Calculations on Cd4Pd2GaAl (P-6m2) with DFT-PBEsol yield a lowest Γ-point phonon frequency excluding acoustic modes (imaginary reported as negative) of 65.48 cm⁻¹, a phonon-limited in-plane resistivity ρab at 300 K of 6.415 μΩ cm, a phonon-limited resistivity along the c axis at 300 K of 19.29 μΩ cm, a λ of 0.268 and an electronic MFP λe (T = 300 K) of 17.30 nm.

Calculations on Ru3 Si4 W1 (R3, no. 146) (shear strain of +0.75% between the [11-20] and [1-100] directions) with PET-MAD-S 1.6 (machine-learned potential) yield a lowest Γ-point phonon frequency excluding acoustic modes (imaginary reported as negative) of 110.5 cm⁻¹.

With r²SCANh, we obtain for CsInBr3 (Imm2) (-4.5% biaxial strain in the (001) plane) a theoretical direct gap Eg,dir of 3.635 eV.

Calculations on Au1 In1 Te4 (C2/m, no. 12) (-1.5% isotropic strain within the (001) plane) with PET-OMat-S (machine-learned potential) yield a mean atomic volume of 30.4 Å^3/atom.